Calculated properties

CaClI (space group C2/m), -3% uniaxial strain along [001] by PBEsol+D3 -> lowest zone-center optical phonon frequency (negative if imaginary) 42.64 cm⁻¹
CoNiGe<sub>4</sub> (space group #166), at 7.5 GPa by DFT-HSE06 -> computed band gap 0.00 eV
TiRh<sub>2</sub>Zn (space group #123) by HSEsol -> DOS near E<sub>F</sub> (about ±0.2 eV) 0.158 states/eV per atom, average Fermi velocity 4.018 10⁵ m/s, modulus of rigidity (Hill average) 101.2 GPa, VRH Young's modulus 263.5 GPa, second-order elastic constant C<sub>11</sub> 353.3 GPa, second-order elastic constant C<sub>12</sub> 183.3 GPa
LiTiNO (space group #59) by DFT (LDA) -> harmonic average of the effective mass of holes over crystal directions 0.364 m_e
Zr<sub>3</sub>RhPd<sub>2</sub>Al<sub>3</sub> (space group #189) by SevenNet-0 (machine-learned potential) (remark: doubtful: it relaxed to a cell whose proportions differ from the given one's by over 8%) -> heat of formation -0.82 eV atom⁻¹
CaMg<sub>2</sub>La (space group #225) by OFR2 -> average volume per atom 30.4 Å3/atom
Rb<sub>2</sub>HgGeSe<sub>4</sub> (space group #121), ε<sub>biax</sub> = -0.5% in the (100) plane by DFT-r2SCAN -> cell length c 6.958 Å, density ρ 5.267 g cm⁻³, avg. NN distance r<sub>NN</sub> 2.697 Å, shortest Hg nearest-neighbour distance 2.720 Å, maximum first-shell bond length around mercury 2.720 Å, out-of-plane strain normal to (100) 0.300 %
Ba4ZnCd (space group Cmmm) by vdW-DF-C09 (remark: doubtful: it relaxed to a cell whose proportions differ from the given one's by over 8%) -> average volume per atom 37.5 Å3/atom
Tl2In2BrCl5 (space group P1) by PET-OMAD-S (machine-learned potential) -> heat of formation -0.99 eV atom⁻¹
CaMg<sub>5</sub>P<sub>4</sub> (space group #164) by PBEsol+D3 -> heat of formation -0.84 eV atom⁻¹
nickel tantalate (space group #12) by PBEsol+U -> computed band gap 3.35 eV
Tl<sub>4</sub>H<sub>4</sub>TeSe<sub>3</sub> (space group #1) by N12 (remark: doubtful: it includes the strain energy of another functional's geometry) -> heat of formation -0.03 eV atom⁻¹